Si(100)-(2×1), with one H on each dimer atom, carrying the product of Ru(dmbd)(CO)3 → Ru(dmbd)(CO)2* + CO, reaction Ru(dmbd)(CO)2* + H2 → RuH(CO)2(dmbd·H)* (and then RuC8H12O2 leaves to the gas), 1.18 nm² cell, gas at 10 Pa by transition-state theory on r²SCAN+rVV10 (remark: not checked against measurements; an approximate top, which may be no true saddle) -> Arrhenius activation energy referenced to the adsorbed state at 250 °C 1.36 eV, log10 of the frequency factor for reaction of the adsorbed molecule in s⁻¹ at 250 °C 12.7, log10 k_fwd (k_fwd in s⁻¹, adsorbed reactant) at 250 °C -0.3, log10 of the back-reaction rate constant in s⁻¹ at 250 °C 5.2, log10 of the reaction probability at 250 °C -13.1
a-Al2O3 slab with 7.2 surface OH per nm², reaction O-H* + GaCl3 → O-GaCl2* + HCl at a full inhibitor layer of aniline (bound by aniline + OH* → C6H6N* + H2O; 4.5 per nm²), less one molecule per cell,, 1.11 nm² cell, gas at 10 Pa by transition-state theory on r²SCAN+rVV10 (remark: not checked against measurements; one patch of a glass that a learned potential made; the slab has a lower form; with estimated vibrations) -> Arrhenius activation energy referenced to the adsorbed state at 250 °C 0.89 eV, log10 of the frequency factor for reaction of the adsorbed molecule in s⁻¹ at 250 °C 13.1, log10 k_fwd (k_fwd in s⁻¹, adsorbed reactant) at 250 °C 4.5, log10 of the back-reaction rate constant in s⁻¹ at 250 °C 8.5, −kB d ln k_des/d(1/T) of the gaseous product at 250 °C 0.40 eV, log10 of the pre-exponential factor for product desorption in s⁻¹ at 250 °C 15.0
bare Pt(111), reaction Ru(EtCp)(dmpd) → C14H19Ru* + H* (by C-H scission; Ru(EtCp)(dmpd) = (2,4-dimethylpentadienyl)(ethylcyclopentadienyl)ruthenium), 1.07 nm² cell, gas at 10 Pa by transition-state theory on optB88-vdW//r²SCAN+rVV10 (remark: r2SCAN+rVV10 missed its lab check on sticking probabilities; a higher saddle may lie on the way; crowded by its periodic images; its electronic state is in doubt; the adsorbed molecule has a nearly broken bond) -> Arrhenius activation energy referenced to the adsorbed state at 250 °C 0.84 eV, log10 k_fwd (k_fwd in s⁻¹, adsorbed reactant) at 250 °C 5.7
Si0.5Ge0.5(100) with OH on the Si end and H on the Ge end of each dimer, placed on alternate sides of the row, reaction Ge-H* + RuO4 → Ge-(RuO4·H)*, 1.22 nm² cell, gas at 10 Pa by transition-state theory on r²SCAN+rVV10 (remark: this method missed its lab check on sticking probabilities; a lower, reacted state exists; an electron probably moves on adsorption; its electronic state is in doubt; one random arrangement of the alloy) -> Arrhenius activation energy referenced to the adsorbed state at 250 °C 0.14 eV, log10 of the frequency factor for reaction of the adsorbed molecule in s⁻¹ at 250 °C 12.0, log10 k_fwd (k_fwd in s⁻¹, adsorbed reactant) at 250 °C 10.7
clean (110) surface of tungsten, reaction Ru(acac)3 → Ru(acac)2* + acac* (Ru(acac)3 = tris(acetylacetonato)ruthenium), 1.48 nm² cell, gas at 10 Pa by transition-state theory on optB88-vdW//r²SCAN+rVV10 (remark: r2SCAN+rVV10 missed its lab check on sticking probabilities; a higher saddle may lie on the way; a lower path may exist; a structure isn't fully relaxed; crowded by its periodic images; the adsorbed molecule has a nearly broken bond) -> Arrhenius activation energy referenced to the adsorbed state at 250 °C 1.26 eV, log10 k_fwd (k_fwd in s⁻¹, adsorbed reactant) at 250 °C 2.8, log10 of the forward turnover frequency in s⁻¹ at 250 °C, neglecting the reverse reaction 2.8
hexagonal-phase La2O3(0001) hydroxylated to 10.0 OH groups/nm², reaction Ru(tmm)(CO)3 → RuC7H6O3* (in which the surface's O-H bond parts; Ru(tmm)(CO)3 = tricarbonyl(trimethylenemethane)ruthenium) at a full inhibitor layer of butanethiol (bound by BuSH + OH* → C4H9S* + H2O; 5.8 per nm²), 1.20 nm² cell, gas at 10 Pa by transition-state theory on rev-vdW-DF2//r²SCAN+rVV10 (remark: not checked against measurements; from a constrained structure, not a true saddle; the slab has a lower form; the surface has many forms, and lower ones may exist; with estimated vibrations) -> Arrhenius activation energy referenced to the adsorbed state at 250 °C 5.91 eV, log10 k_fwd (k_fwd in s⁻¹, adsorbed reactant) at 250 °C -44.7, log10 of the reaction probability at 250 °C -60.7
bare cubic-phase TaN(100) with a distortion, reaction Hacac → acac* + H* (by O-H scission, with the H going to the surface's N; Hacac = acetylacetone (enol)), 1.54 nm² cell, gas at 10 Pa by transition-state theory on r²SCAN+rVV10 (remark: this method missed its lab check on sticking probabilities; a lower path may exist; a structure isn't fully relaxed; its electronic state is in doubt; the ideal slab's distortion is peculiar to this cell) -> Arrhenius activation energy referenced to the adsorbed state at 250 °C 1.32 eV, log10 of the frequency factor for reaction of the adsorbed molecule in s⁻¹ at 250 °C 13.2, log10 k_fwd (k_fwd in s⁻¹, adsorbed reactant) at 250 °C 0.4, log10 of the back-reaction rate constant in s⁻¹ at 250 °C 0.0, log10 of the forward turnover frequency in s⁻¹ at 250 °C, neglecting the reverse reaction 0.4
clean (111) surface of copper, reaction Ru(chd)(CO)3 → Ru(chd)(CO)2* + CO* (Ru(chd)(CO)3 = tricarbonyl(1,3-cyclohexadiene)ruthenium) at a full inhibitor layer of 3-hexyne (bound by hexyne → C6H9* + ½ H2; 2.7 per nm²), less one molecule per cell,, 1.48 nm² cell, gas at 10 Pa by transition-state theory on r²SCAN+rVV10 (remark: not checked against measurements; the inhibitors move aside, over an unknown barrier; with estimated vibrations) -> Arrhenius activation energy referenced to the adsorbed state at 250 °C 0.21 eV, log10 of the frequency factor for reaction of the adsorbed molecule in s⁻¹ at 250 °C 12.5, log10 k_fwd (k_fwd in s⁻¹, adsorbed reactant) at 250 °C 10.5, log10 of the back-reaction rate constant in s⁻¹ at 250 °C 5.9, log10 of the forward turnover frequency in s⁻¹ at 250 °C, neglecting the reverse reaction 3.6